Calculated properties

When a surface Zn atom (bonded to 2 F and O, and to S of the adsorbate; 0.2 Å below the adsorbate-free surface's top heavy atom) beside intact adsorbed EtSH on fluorinated wurtzite ZnO(10-10), with 11.9 F per nm² (coverage 0.75 per nm²) is calculated with r2SCAN ΔSCF on r2SCAN+rVV10 geometries (remark: its lab check passed, but had no case like this; the surface is metastable, as it has a lower form; its calibration, in a metal, may not carry over; a bond of the surface opens), the Zn 2p3/2 core-level binding energy (CLBE, from the surface's pre-adsorption vacuum level, aligned to one measured peak) is 1028.74 eV.